DFT results

Compound	Symmetry	Case	Functional	Strain energy [meV atom⁻¹]	Uniaxial tensile stress (negative in compression) [GPa]
orthorhombic Ba2YTaF12	C222, orthorhombic	+1% strain applied along the [010] axis	PET-OMat-S (machine-learned potential)	0.193	0.375